First-principles data

Compound & Symmetry & Functional & Extinction coefficient κ of the film at a wavelength of 365 nm & n (film, λ = 365 nm) \\
\hline
Ni5Te4 & I4/m & r²SCAN, with independent particles & 1.78 & 1.92 \\